Calculated properties

CrBeLuO4 (No. 62) was studied in r2SCAN, where its enthalpy of formation equals -3.01 eV atom⁻¹.
Within r2SCAN+rVV10, BiAg2Li4Sb (No. 115) (remark: with spin-orbit coupling) is found to have a ΔE vs. competing phases of 46 meV per atom.
Within r2SCAN+rVV10, Nb4C3S2 (No. 164) is found to have a net spin moment of 0.00 μB/atom.
CoZn3S4 (No. 121) (temperature: 300, mass of: S, mass: 40.0) was studied in Boltzmann equation in r2SCAN, with S's mass set to 40, where its average frequency-normalised phonon broadening at 300 K from Boltzmann transport in r2SCAN with a modified mass for one element equals 1.57 %, its off-diagonal share of the phonon thermal conductivity at 300 K from r2SCAN Boltzmann transport with one atomic species assigned a different mass equals 0.56 %, its four-phonon contribution to the total scattering rate of heat-carrying phonons at 300 K with one element's mass modified (BTE, r2SCAN) equals 18.9 % and its κ-weighted median phonon MFP at 300 K with mass substitution on one element (Boltzmann transport, r2SCAN meta-GGA) equals 486.5 nm.
Within r2SCAN, PtNi8 (No. 139) is found to have a density of 11.02 g/cc, a ΔE vs. competing phases of 8 meV per atom, a cohesive energy of 4.78 eV atom⁻¹ and a density of states at the Fermi level of 1.18 per eV per atom.
Within r2SCAN, AlNaO2 (No. 230) is found to have a volume of 14.3 Å3/atom.
In2GeS (No. 122) (temperature: 300) was studied in derived from AMSET without the carriers' screening of phonons (r2SCAN's bands fitted to HSE06's, with spin-orbit coupling), and from the phonons' Boltzmann equation (r2SCAN), where its ZT_max (p-type, T = 900 K, κph scaled from 300 K) equals 1.08.
Ga3AlTeSe3 (P1) was studied in r2SCAN+D4, where its net spin moment equals 0.00 μB/atom.